First-principles data

| compound | space group | case | functional | binding energy (positive if they attract) (Fermi level at mid-gap) [eV] |
|---|---|---|---|---|
| monoclinic HfO2 | P21/c | Ba on Hf's site next to Sn on Hf's site | DFT-HSE06 | 0.35 |